DFT results

Formula	Symmetry	Functional	Remark	Excess enthalpy over a mechanical mixture of P4/mmm ScZrNi2 and P4/mmm ScHfNi2 [meV/atom]
Sc3HfZr2Ni6	C2/m, no. 12	PET-OMat-S (machine-learned potential)	doubtful: the cell and its end members may not have kept one structure	-1.085